DFT results

When a single Au adatom at a B step (with a triangular microfacet) of Pd(111) is calculated with PBEsol (remark: the program warned about an electronic state), the distance to the nearest Pd atom (at the step's foot) is 2.66 Å, the Bader charge (at the step's foot) is -0.14 e and the magnitude of its Hirshfeld spin moment (at the step's foot) is 0.00 μB.
When an O atom (bonded to 4 Zn; 3.01 Å from the defect) at an O vacancy holding one H (charge +1; as H on metal; the missing O was bonded to 4 Zn; nearest metals Zn at 1.8 Å, Zn at 1.9 Å, Zn at 2.6 Å, Zn at 2.7 Å and Zn at 3.1 Å) in amorphous gallium zinc oxide with an atomic Ga:Zn ratio of 1:5 is calculated with r²SCAN (remark: such values missed their lab check; a learned potential made the glass), the quadrupole coupling C_Q of ¹⁷O is -1.89 MHz and the field-gradient asymmetry η is 0.69.
We ran r2SCAN on HSE06 geometries on a Si_N-Mg_Si pair in beta-N4Si3 (charge -2, spin 1/2, on the N site with 3 Si at a mean 1.74 Å, about Cs symmetry, nucleus: Si with 3 N at 1.76 to 1.78 Å and 1 Si at 2.21 Å, 2.21 Å from the atom with the most spin, mean of 2 alike) and found that its net spin on the atom (in its Voronoi cell) is 0.034 electrons.
When vacancy-assisted vanadium migration in Si2Ti (space group Cmcm, no. 63) (on the Ti site, paired with a V_Ti, axes a < c < b) is calculated with r²SCAN (remark: not checked against measurements), the solute-vacancy binding energy (positive if they attract) is 0.13 eV.
When a Vac_Si-B_C pair in 4H-CSi (hexagonal Si site plus cubic (k) C site, M(q = +3) = 0 μ_B, M(q = +2) = 1 μ_B) is calculated with HISS (remark: it has rearranged away from the named sites; the spin is unsure; may be a broken-symmetry spin state; one charge is never the lowest (negative U); this method missed its lab check), the transition level above valence band (+3/+2) is 1.10 eV and the transition level below conduction band (+3/+2) is 2.58 eV.
When an O atom (bonded to 3 Hf at 2.00 to 2.17 Å; 2.4 Å from the defect's centre; 7.1 Å into the amorphous HfO2 from the other interface) at an O vacancy (charge 0; 6.6 Å into the amorphous HfO2 from the interface) in a stack of HfO2/Si(001) is calculated with r2SCAN ΔSCF on HSE06 geometries (remark: atoms' shifts narrowly missed their lab check; one small model of the interface), the core-level O 1s binding-energy shift (relative to the same atom without the defect) is 0.45 eV.
When the Ca_Al defect in sapphire (Al2O3) (charge 0, spin 1/2, about C1 symmetry, nucleus: Ca with 6 O at 2.08 to 2.31 Å, part of the defect, 2.15 Å from the atom with the most spin) is calculated with HSE06, the quadrupole coupling eQVzz/h of ⁴³Ca is -4.96 MHz, the field-gradient asymmetry η is 0.57, the net spin on the atom (in its Voronoi cell) is 0.015 electrons, the net s spin on the atom (in its PAW sphere) is 0.003 electrons, the net p spin on the atom (in its PAW sphere) is 0.006 electrons and the net d spin on the atom (in its PAW sphere) is 0.007 electrons.
We ran r2SCAN on r2SCAN+rVV10 geometries on an O atom (in CO2; bonded to C, and to Hf of the surface) of reacted CO2 (turned into CH2NO2 (with NH2 from the slab, on Hf)) on aminated monoclinic HfO2(001), with 3.8 bridging NH2 and 3.8 bridging OH per nm² (coverage 0.95 per nm²) (remark: the surface is metastable, as it has a lower form; other products may be lower) and found that its Bader charge of O (ground state) is -1.24 e, its Bader charge of O (with the core hole, counting its charge) is -0.70 e and its adsorbate's gain of Bader electrons with the core hole (which overstates the charge transfer) is 0.41.
When a Ga atom (with a share of the trapped electrons; neighbours O at 1.88, 1.90 and 1.91 Å; nearest metal Ga at 2.38 Å; 2.33 Å from the defect) at interstitial H (charge -1; as a hydroxyl; nearest metals Ga at 2.1 Å, Ga at 2.3 Å, In at 2.4 Å, Zn at 2.7 Å and Zn at 3.2 Å) in amorphous In-Ga-Zn oxide (In:Ga:Zn = 2:3:1) is calculated with r²SCAN (remark: not checked against measurements; a learned potential made the glass; the structure isn't a minimum in HSE06; metals trap two of the electrons, and in HSE06 such forms are almost never as stable as charge +1; without the cell's charged background, about 0.2 eV higher per unit of positive charge; with the core hole its sign may differ), the initial-state Ga 1s binding-energy shift (relative to its element's mean in the defect-free film) is -0.31 eV and the initial-state Ga 1s binding-energy shift (relative to the same atom without the defect) is 0.08 eV.
When an In atom (bonded to 4 O and 1 H; to 5 O without the defect; 1.84 Å from the defect) at interstitial H (charge -1; as H on metal; nearest metals Ga at 1.7 Å, In at 1.8 Å, Ga at 2.7 Å, In at 3.1 Å and Ga at 3.3 Å) in amorphous indium gallium oxide with an atomic In:Ga ratio of 1:1 is calculated with r²SCAN (remark: such values missed their lab check, which had only other elements; a learned potential made the glass; usually not the lowest form at this charge; includes a lasting rearrangement of the glass), the quadrupole coupling C_Q of ¹¹⁵In is -268 MHz and the field-gradient asymmetry η is 0.73.
When F_O in amorphous In-Ga-Zn-O (In:Ga:Zn = 1:2:1) (former O site (originally 2 × Ga at 1.84/1.93 Å, 1 × In at 2.10 Å, 1 × Zn at 2.30 Å)) is calculated with HSE06 (relaxed in HSE06) (remark: a learned potential made the glass; not checked against measurements; one site in one model), the Fermi level, counted upwards from the conduction band minimum, at which the ion takes two electrons and parts into a neutral O vacancy and a distant ion (charge +1) is 0.23 eV.
We ran B3LYP-D4/C-PCM on the aqueous oxidation of the Ge-Ge bond of GeH3-GeH3 (a cluster model of germanium) by H2SO5 (1 mol dm⁻³ preassociated etchant, 3 further water molecules treated explicitly, oxidation in one elementary step) (remark: this method missed its lab check; B3LYP-D4 and ωB97M-V disagree, so the saddle may be misplaced; ωB97M-V's barriers for Ge and SiGe are far above those from measured etch rates) and found that its Gibbs energy rise at 25 °C (between the two points that set ωB97M-V's barrier) is 117.9 kJ/mol.